DFT results

Q: What does rVV10 give for Sn2TiS2Se4 (space group P-3m1)?
A: The shear modulus (Hill average) is 17.52 GPa, the Young's modulus (Hill average) is 45.12 GPa, the elastic constant C11 is 102.9 GPa, the elastic constant C12 is 28.72 GPa, the elastic constant C13 is 16.22 GPa and the elastic constant C33 is 36.00 GPa.